Computed values

a-In-Zn-O (cation ratio In:Zn = 1:3), O atom (bonded to 1 In and 3 Zn; 3.30 Å from the defect) at an O vacancy (charge +2; the missing O was bonded to 3 In and 1 Zn; nearest metals Zn at 1.7 Å, In at 2.6 Å, In at 2.7 Å, In at 2.8 Å and Zn at 3.2 Å) | r2SCAN meta-GGA (remark: such values missed their lab check; a learned potential made the glass; includes a lasting rearrangement of the glass) | oxygen-17 quadrupolar coupling C_Q -2.18 MHz | EFG tensor asymmetry 0.79
glassy Ga2O3, O atom (neighbours Ga at 1.83 Å (which has 4 O), Ga at 1.87 Å (4 O), Ga at 1.92 Å (5 O)), quenched, defect-free, sample ID 2 | r²SCAN ΔSCF (remark: not checked against measurements; a learned potential made the glass) | O 1s core-level binding energy shift relative to the O average in the defect-free film -0.05 eV
the aqueous cleavage of the Ge-N bond of Ge(OH)3-NHGe(OH)3 (a cluster model of the oxidised surface of a nitride of Ge) by F⁻, 3 further explicit waters, etchant at 1 mol/L, associative path | r²SCAN-D4/SMD//B3LYP-D4 (remark: this method missed its lab check) | Gibbs free energy of the fourth transition state (Ge-N bond cleavage) relative to the separated reactants at 25 °C 17.1 kJ mol⁻¹ | product-complex free energy at 25 °C, referenced to the free reactants -26.1 kJ mol⁻¹
amorphous In-Ga-Zn oxide (In:Ga:Zn = 2:1:1), Ga atom (bonded to 5 O at 1.86 to 2.10 Å), defect-free, quenched sample 2 | r2SCAN meta-GGA (remark: such values missed their lab check; a learned potential made the glass) | NQCC C_Q for Ga-71 -14.8 MHz | EFG tensor asymmetry 0.69